Simulation summary

AgHg₂InTe₄ (I4̄2m), point defect Hᵢ by r²SCAN, against HSE06's band edges → ΔE_form(H_i, q = +1) at the VBM 1.01 eV
La₄ZnO₄TeSe₂(001) surface (I4̄m2) by r2SCAN → ionization energy 6.1 eV
HfZr3Sn4O12 (Pc) by r2SCAN → calculated band-gap energy 2.2 eV
yttrium pyrogermanate(101) surface (P4₁2₁2) by r2SCAN (remark: perhaps lowered by a distortion) → γ_surf 1.2 J/m2
TaO(AsO4) (Pnma) by r2SCAN → calculated band-gap energy 4.3 eV
Sc₃TiRh₄BiTe₃ (P4̄3m) by r²SCAN+rVV10 → rigidity modulus 55 GPa, Young's modulus of elasticity 144 GPa
SrPb2NdGaTi3O12 (P1), Al on Ti's site by the study of a defect (r²SCAN, against HSE06's band edges, with one trapped carrier's self-interaction removed) → energy of formation of the defect with the Fermi energy at the gap centre, in the growth limit that favours it 0.11 eV
Mg₅Tc₂N₈ (P1) by r2SCAN → E_f -0.6 eV atom⁻¹
Na8Th3ZrTe12 (C2) by r2SCAN → E_f -1.3 eV atom⁻¹
Yb2Si5N8 (Pmn21) by r2SCAN → net magnetization 0.0 μ_B/atom
cubic rubidium antimonide by a fit to the RPA's screening (on r²SCAN's bands) → inverse range of the dielectric screening 1.05 Å⁻¹
Li₄CaSi₂S₂(0001) surface (P3̄m1) by r2SCAN → γ_surf 0.3 J/m2
NaSr₃SiS₃(11̄0) surface (P1̄) by r2SCAN → ionization energy 3.6 eV
PdAu₂(011̄2) surface (P3̄m1) by r2SCAN → vacuum work function 5.1 eV
Sr₃Nb₂O₈ (R3̄m) by r2SCAN → cell volume per atom 16 Å³ per atom
Co₅Pt₆Si (P3̄m1) by r2SCAN → rigidity modulus 91 GPa, Young's modulus of elasticity 241 GPa
MnFe₂Sn₃ (Cmmm) by r2SCAN → maximum local moment m_max 3.24 Bohr magnetons, magnetisation μ_0M 0.78 T, spin polarization ratio at the Fermi energy (absolute value) 14 %, E(lowest non-FM order) − E(FM) 9 meV per magnetic atom
K₂B₃C₁₃ (P6/mmm), compare: mixture by RPBE → V_0 (RPBE) 14.16 Å³ per atom, energy of formation E_f at the RPBE level -0.070 eV atom⁻¹
HfTa₃(100) surface (Fm3̄m) by r²SCAN+rVV10 → γ_surf 2.6 J/m2
ZnSc₃InGa₄TiO₁₅ (C2/m) by r2SCAN (remark: without LO-TO splitting) → highest phonon wavenumber at q = 0 (without LO–TO splitting) 852 cm⁻¹
Pt₈Be (I4/mmm) by r2SCAN → bulk modulus K 263 GPa
Ba₃Ta₄O₁₂ (I4/mmm) by r2SCAN → rigidity modulus 114 GPa, Young's modulus of elasticity 289 GPa
GdAg8Hg16B7Se32 (P-4) by r²SCAN+rVV10 (remark: the magnetic order is undecided) → net magnetization 0.1 μ_B/atom
AlNb(P2O7)2 (P21) by r2SCAN → E_f -2.6 eV atom⁻¹